{"formula": "Ni(C2H5)Cl adsorbed on the Al/Ni termination of NiAl(110)", "xc": "rev-vdW-DF2", "closest Ni(ads)–Al(surf) contact [Å]": 2.40, "shortest bond from adsorbate Ni to surface Ni [Å]": 2.47, "closest C(ads)–Al(surf) contact [Å]": 2.38, "closest Cl(ads)–Al(surf) contact [Å]": 2.35, "length of the Ni–C bond in the adsorbed state [Å]": 1.92, "largest C-H bond length inside the adsorbate [Å]": 1.11}